Simulation summary

DD-PBE0 on HSE06 geometries gives Mg on B's site next to Si on B's site in h-BN [P63/mmc] (at the measured lattice, charge +1, spin 1/2, about C1 symmetry) an integrated spin density summed over all B sites of 0.02 electrons, an integrated spin density summed over all Mg sites of 0.00 electrons, an integrated spin density summed over all N sites of 0.97 electrons and an integrated spin density summed over all Si sites of 0.01 electrons.